Simulation summary

At the PBE+D3 level, a 2D slab of Bi2Te2S (space group R-3m, #166) (1 ML) shows an electron affinity of 4.42 eV.